{"compound": "rutile GeO2", "space_group": "P4_2/mnm, no. 136", "system": "germanium vacancy adjacent to a hydrogen interstitial (V_{Ge}–H_{i}), charge -2, spin 1/2, about Cs symmetry, nucleus: O with 2 Ge at 1.78 Å, 2.79 Å from the atom with the most spin, mean of 2 alike", "method": "hybrid DFT (HSE06)", "remark": "the sign means little, as η is near 1", "quadrupolar coupling constant χ of oxygen-17 [MHz]": -6.75, "EFG asymmetry (V_xx − V_yy)/V_zz": 0.95}
{"compound": "2×1-reconstructed Si(100) slab with both atoms of every dimer singly H-terminated", "system": "Cl atom (bonded to Si of the surface) of reacted GeCl4 (split into Cl3Ge (on Si) and Cl (on Si)), coverage 0.85 per nm²", "method": "PBEsol ΔSCF on r²SCAN+rVV10 geometries", "remark": "its lab check passed, but had no case like this; other products may be lower", "Cl 2p3/2 core-electron binding energy (CEBE) from the adsorbate-free substrate's vacuum level on a scale anchored to one measured line [eV]": 203.82}
{"compound": "gas-phase reaction AsH2(tBu) + HF → AsH(tBu)F + H2", "method": "PBE0-D3(BJ)", "ΔrH(298 K) [kJ mol⁻¹]": 6.4, "ΔS(298 K, 1 bar) for the reaction [J/(mol K)]": -18}
{"compound": "amorphous HfO2 with 6.7 OH/nm²", "system": "reaction O-H* + Hf(NMe2)4 → O-Hf(NMe2)3* + HNMe2 (Hf(NMe2)4 = tetrakis(dimethylamido)hafnium) at a full inhibitor layer of 1,2,4-triazole (bound by triazole + OH* → C2H2N3* + H2O; 4.2 per nm²), 1.19 nm² cell, gas at 10 Pa", "method": "transition-state theory on r²SCAN+rVV10", "remark": "not checked against measurements; one patch of a glass that a learned potential made; with estimated vibrations", "log10 of the first-order pre-exponential factor for reaction of the adsorbed species in s⁻¹ at 250 °C": 12.9, "log10(k/s⁻¹) from the adsorbed state at 250 °C": 0.1}
{"compound": "clean (100) surface of TiN", "system": "reaction [C2H3O2]* + Mo(C6H6)2 → [C2H3O2]Mo(C6H6)* + C6H6 at a full inhibitor layer of acetic acid (bound by AcOH → C2H3O2* + ½ H2; 5.6 per nm²), 1.78 nm² cell", "method": "r²SCAN+rVV10", "remark": "not checked against measurements; from a constrained structure, not a true saddle", "activation barrier from the adsorbed state [eV]": 3.72}
{"compound": "SiCl2I2(a) → SiCl2I(a) + I(a) on the Si-terminated (111) face of CoSi2", "method": "RPBE//rev-vdW-DF2", "transition-state energy relative to the gas-phase reactant [eV]": 0.86}
{"compound": "gaseous GaCl2(StBu)", "system": "name: (tert-butanethiolato)dichlorogallium", "method": "binary-encounter-Bethe (BEB) theory on Hartree-Fock orbitals with an ωB97M-V threshold", "remark": "not checked against measurements", "total EI cross section (10 eV) [Å²]": 0.0875, "total EI cross section (12 eV) [Å²]": 0.524, "total EI cross section (15 eV) [Å²]": 2.57, "total EI cross section (20 eV) [Å²]": 7.63, "total EI cross section (30 eV) [Å²]": 14.8, "total EI cross section (50 eV) [Å²]": 20.8}
{"compound": "gas-phase reaction GaH2Me → GaH2 + Me", "method": "a collision-limit estimate on r²SCAN-D4//PBE0-D3(BJ)", "remark": "not checked against measurements", "upper-limit estimate of log10(k_∞ / s⁻¹) at T = 200 °C": -14.5, "upper-limit estimate of log10(k_∞ / s⁻¹) at T = 300 °C": -8.9, "upper-limit estimate of log10(k_∞ / s⁻¹) at T = 400 °C": -4.9}
{"compound": "α-quartz SiO2", "system": "carbon substitutional on silicon adjacent to a copper interstitial (C_{Si}–Cu_{i}), charge +2, spin 1/2, about C1 symmetry, nucleus: O with 2 Si at 1.67 to 1.68 Å and 1 Cu at 1.94 Å, 1.94 Å from the atom with the most spin", "method": "hybrid DFT (HSE06)", "isotropic part of the ¹⁷O hyperfine tensor [MHz]": -16.9, "¹⁷O axial hyperfine parameter b with A∥ = a + 2b [MHz]": -4.81, "quadrupolar coupling constant χ of oxygen-17 [MHz]": 5.10, "EFG asymmetry (V_xx − V_yy)/V_zz": 0.60, "Voronoi spin population of the atom [electrons]": 0.021, "s contribution to the site's PAW-sphere spin magnetisation [electrons]": 0.002}
{"compound": "β-SiC", "system": "carbon–silicon divacancy (VC–VSi), 3C polytype, charge 0, spin 1, about C3v symmetry, nucleus: Si with 4 C at 1.88 to 1.89 Å, 4.67 Å from the atom with the most spin, mean of 6 alike", "method": "hybrid DFT (HSE06)", "remark": "the isotropic part lacks core polarization", "²⁹Si isotropic hf coupling (A_xx + A_yy + A_zz)/3 [MHz]": -1.77, "²⁹Si dipolar hyperfine coupling T (A∥ = a_iso + 2T) [MHz]": -0.45}
{"compound": "an adlayer of atomic I on Si/Ti-terminated C54-TiSi2(131) (axes a < b < c)", "system": "1.11 nm² cell", "method": "rev-vdW-DF2", "remark": "not checked against measurements", "mean reaction energy per adsorbate for forming the adlayer from I2(g), at 0.9 nm⁻² [eV]": -2.08, "mean reaction energy per adsorbate for forming the adlayer from I2(g), at 1.8 nm⁻² [eV]": -2.07, "mean reaction energy per adsorbate for forming the adlayer from I2(g), at 2.7 nm⁻² [eV]": -2.07, "mean reaction energy per adsorbate for forming the adlayer from I2(g), at 3.6 nm⁻² [eV]": -2.01, "mean reaction energy per adsorbate for forming the adlayer from I2(g), at 4.5 nm⁻² [eV]": -1.98, "mean reaction energy per adsorbate for forming the adlayer from I2(g), at 5.4 nm⁻² [eV]": -1.96}
{"compound": "isolated neutral Sc–Br diatomic system", "system": "lowest electronic state found, relative to the separate atoms", "method": "scalar-relativistic MP2", "remark": "not checked against measurements", "pair potential V(r) at r = 0.6 Å [eV]": 730.7, "pair potential V(r) at r = 0.7 Å [eV]": 451.1, "pair potential V(r) at r = 0.8 Å [eV]": 291.3, "pair potential V(r) at r = 0.9 Å [eV]": 189.9, "pair potential V(r) at r = 1 Å [eV]": 124.2, "pair potential V(r) at r = 1.2 Å [eV]": 55.18}